Simulation summary

## YAgBr2Cl2 (space group Cmmm), (110) facet
r²SCAN results
surface energy σ: 0.11 J/m²

## Cu2Cd3Ge4S12 (space group I-4), (103) facet
r²SCAN results
surface energy σ: 0.49 J/m²

## Hf3MoN4 (space group Pm-3m), (310) facet
r²SCAN results
surface energy σ: 1.91 J/m²

## Zr6CN3 (space group R3), (11-26) facet
r²SCAN results
surface energy σ: 2.22 J/m²

## Sc2PtAs (space group Cmcm), (010) facet
r²SCAN results
surface energy σ: 0.63 J/m²

## ErCo3Si2 (space group Imma), (010) surface, no spin
r²SCAN results
surface energy σ: 2.50 J/m²

## Ti3O (space group P6_3/mmc), (20-21) facet
r²SCAN results
surface energy σ: 2.11 J/m²

## TaNbO5 (space group Pmc2_1), (010) facet
r2SCAN+rVV10 results
surface energy σ: 1.25 J/m²

## RbSc2ThTe2 (space group P4/mmm), (001) facet, same orientation, cut at a different position
r²SCAN results
surface energy σ: 0.46 J/m²

## Tl3ZnCl5 (space group I4/mcm), (112) surface
r2SCAN+rVV10 results
surface energy σ: 0.28 J/m²

## NiHf(BO3)2 (space group R-3), (01-12) facet
r²SCAN results
surface energy σ: 1.02 J/m²

## YCuTe2 (space group P3m1), (01-13) surface
r2SCAN+rVV10 results
surface energy σ: 0.48 J/m²

## Pd7GaAs2 (space group I4/mmm), (001) facet
r²SCAN results
surface energy σ: 0.91 J/m²

## CeThO4 (space group I41/amd), (112) surface
r2SCAN+rVV10 results
surface energy σ: 1.11 J/m²

## Cr2Pa2O11 (space group R-3m), (0001) facet, spin polarization neglected
r²SCAN results
surface energy σ: 0.04 J/m²

## Hf2Pt2AlSb (space group P-4m2), (201) facet
r²SCAN results
remark: may be polar
surface energy σ: 1.85 J/m²

## Sn5O6 (space group P2_1/c), (100) facet
r²SCAN results
surface energy σ: 0.08 J/m²

## Rb2CaSiO4 (space group I-4), (110) facet
r²SCAN results
surface energy σ: 0.74 J/m²

## YThCu6Be4 (space group P6/mmm), (0001) facet
r²SCAN results
surface energy σ: 1.66 J/m²

## Sc3SbS3 (space group I4_132), (310) facet
r²SCAN results
surface energy σ: 0.66 J/m²

## CsTiTa2S6 (space group P6_3/mcm), (0001) facet
r²SCAN results
surface energy σ: 0.21 J/m²

## Ni3N (space group P6322), (10-11) surface, no spin
r²SCAN results
surface energy σ: 1.77 J/m²

## MgZn2Be2Te5 (space group C2), (321) facet
r²SCAN results
surface energy σ: 0.36 J/m²

## ScWC2 (space group P6_3/mmc), (11-28) facet
r²SCAN results
surface energy σ: 2.19 J/m²